DFT results

HSE06 ΔSCF on r2SCAN+rVV10 geometries predicts that an I atom (in I3Si; bonded to Si; one of 3 alike) of reacted SiI4 (split into I3Si (on O) and I (with no bond to the surface)) on amorphous Al<sub>2</sub>O<sub>3</sub> bearing 7.2 OH groups per square nanometer (coverage 0.90 per nm²) (remark: its lab check passed, but had no case like this; one small patch, and a learned potential made the glass; the surface is metastable, as it has a lower form; other products may be lower) has a BE(I 3d5/2) relative to E<sub>vac</sub> of the surface prior to adsorption (single-line experimental calibration) of 625.36 eV.
r2SCAN ΔSCF on r2SCAN+rVV10 geometries predicts that an I atom (bonded to Hf, and to Hf of the surface) of intact adsorbed HfI4 on amorphous HfO2 with 6.7 OH per nm² (coverage 0.84 per nm²) (remark: its lab check passed, but had no case like this; one small patch, and a learned potential made the glass) has a BE(I 3d5/2) relative to E<sub>vac</sub> of the surface prior to adsorption (single-line experimental calibration) of 623.56 eV.
PBEsol ΔSCF on r2SCAN+rVV10 geometries gives an I atom (bonded to 2 Ni and Al of the surface; one of 3 alike) of reacted SiI4 (split into Si (on Al and Ni) and 4 × I (on Al and Ni)) on pristine NiAl (110) facet (coverage 1.08 per nm²) (remark: its lab check passed, but had no case like this; other products may be lower) a binding energy of the I 3d5/2 photoemission line (zero at the Fermi level, calibrated using one measured line) of 619.95 eV.
RPBE ΔSCF on r2SCAN+rVV10 geometries predicts that an I atom (in I3Ti; bonded to Ti, and to 3 Ru of the surface; one of 3 alike) of reacted TiI4 (split into I3Ti (on Ru) and I (on Ru)) on bare Ru(0001) (coverage 0.99 per nm²) (remark: its lab check passed, but had no case like this; other products may be lower) has a binding energy of the I 3d5/2 photoemission line (zero at the Fermi level, calibrated using one measured line) of 620.32 eV.
RPBE ΔSCF on r2SCAN+rVV10 geometries gives an I atom (bonded to Si of the surface) of reacted SiH2I2 (split into SiH2 (on Ni and Si), I (on Ni) and I (on Si)) on bare NiSi(010), in the setting Pnma, whose b is the shortest axis (coverage 0.89 per nm²) (remark: its lab check passed, but had no case like this; the thin slab distorts; the surface is metastable, as it has a lower form; other products may be lower) a binding energy of the I 3d5/2 photoemission line (zero at the Fermi level, calibrated using one measured line) of 619.28 eV.
RPBE ΔSCF on r2SCAN+rVV10 geometries gives an I atom (bonded to Hf) of intact adsorbed HfI4 on Ir(111)-(2×2)-O (θ = 1/4, fcc sites) (coverage 0.98 per nm²) (remark: its lab check passed, but had no case like this; partly dissociated, with a bond stretched by over 18%; at best metastable, as a reacted form is lower; a bond of the surface opens) a binding energy of the I 3d5/2 photoemission line (zero at the Fermi level, calibrated using one measured line) of 618.81 eV.